Simulation summary

With r2SCAN, we obtain for intermetallic Fe6Ga2Al (space group C2/m, #12) an energy of the cheapest swap of two unlike atoms of 0.01 eV.
Calculations on Sr2BiH (strontium bismuth hydride) (space group P4/nmm, #129) with r2SCAN+rVV10 yield a density of 5.75 g/cm³, an energy above competing phases of -27 meV/atom and a cohesive energy of 3.19 eV/atom.
Calculations on La2InO2 (lanthanum indium oxide) (space group I4/mmm, #139) with r2SCAN yield a volume of 23.9 Å³ per atom.
Calculations on Mn17Fe12 (space group I-43m) with r2SCAN yield a magnetic moment of 0.21 μB per atom.
With HSE06, we obtain for Cu2ZnSnTe3Se (space group Cm, #8) a theoretical least direct gap of 0.57 eV, a density of 5.83 g/cm³ and an energy above competing phases of 22 meV/atom.
With r2SCAN, we obtain for the (111) surface of Sc4Co3Ru (space group P4/mmm) a work function of 3.72 eV.
With r2SCAN, we obtain for Nb27O (space group I4/mmm) (no spin) a volume of 17.6 Å³ per atom.
With r2SCAN, we obtain for FeB-type LaCu a formation energy of -0.16 eV per atom.
With r2SCAN0, we obtain for SrZr7VO16 (strontium zirconium vanadium oxide) (space group P1, #1) a formation energy of -3.66 eV per atom.
Calculations on the (01-18) face of ScSnO2 (scandium tin oxide) (space group R-3m, #166) with r2SCAN (remark: on (01−18), nearest to O and Sn) yield a barrier to splitting gaseous H2 in r2SCAN of 0.441 eV, a barrier to splitting adsorbed H2 in r2SCAN of 0.55 eV and a transition-state energy for splitting H2 in r2SCAN of 0.44 eV.
Calculations on a Zn interstitial (Zn_i) in HgCdTe2 (mercury cadmium telluride) (space group R3m, #160) with r2SCAN+rVV10 yield a change of the cell's net moment with one Zn atom added of 0.00 μB.
Calculations on a neutral N monovacancy (V_N) in hexagonal antiperovskite Ba3BiN (N-rich) with r2SCAN yield a formation energy of 2.83 eV.
With r2SCAN, we obtain for Bi3ScO6 (bismuth scandium oxide) (space group R-3, #148) a volume of 15.3 Å³ per atom.
Calculations on Gd2CuO4 (gadolinium copper oxide) (space group I4/mmm, #139) with r2SCAN yield a largest atomic moment of 6.85 μB, a magnetisation of 0.00 T and a lead of parallel spins over the best other order of -27 meV per magnetic atom.
Calculations on intermetallic NaAg5In7 (space group Imm2, #44) with r2SCAN yield a shear modulus of 20 GPa and a Young's modulus of 54 GPa.
With HSE06, we obtain for CsGaS2-mC16 (space group C2/c, #15) a theoretical least direct gap of 4.31 eV and a theoretical band gap with spin-orbit coupling of 4.30 eV.